Calculated properties

orthorhombic MgAlGaSe₄ (P222), superlattice with 1/1 periodicity; DFT-PBEsol; V/N 24.9 Å³ per atom
tetragonal FeNi₄ (I4/m); MACE-MPA-0 (machine-learned potential); V/N 11.1 Å³ per atom
KDyO2 (R-3m); SevenNet-l3i5 (machine-learned potential); V/N 16.5 Å³ per atom
tetragonal TaSbRh₆ (P4/mmm), superlattice with 2/2 periodicity; HISS; V/N 14.4 Å³ per atom
cubic MgCoNiIn (F4̄3m); OFR2 (remark: doubtful); V/N 14.1 Å³ per atom
orthorhombic KGaOS (Pmm2); SevenNet-0 (machine-learned potential); V/N 21.2 Å³ per atom
MgPtAl (P63/mmc); DFT-PBEsol; V/N 15.8 Å³ per atom
orthorhombic TaMoS₃Se (Pmc2₁); r2SCAN+rVV10; V/N 19.6 Å³ per atom
trigonal PdPtTe₂ (P3̄m1), superlattice with 1/1 periodicity; SCAN; V/N 21.2 Å³ per atom
TiCo (Pm-3m); DFT-PBEsol; V/N 12.7 Å³ per atom
tetragonal Mn₄Al₂InGa (P4/mmm), superlattice with 1/1 periodicity; PET-OMat-S (machine-learned potential); V/N 14.2 Å³ per atom
monoclinic CoNiSi₂ (P2₁/m), superlattice with 1/1 periodicity; SOGGA; V/N 11.5 Å³ per atom
trigonal AgLaPd₂Al₂ (P3̄m1); DFT (r2SCAN); V/N 19.5 Å³ per atom
cubic Ca₃MgC (Pm3̄m); PET-MAD-S 1.6 (machine-learned potential); V/N 27.5 Å³ per atom
monoclinic Hg₂SnGeAs₂P₂ (C2), superlattice with 1/1 periodicity; DFT-PBEsol; V/N 25.1 Å³ per atom
orthorhombic TiNiPt₂Al₂ (Amm2); DFT (r2SCAN); V/N 14.1 Å³ per atom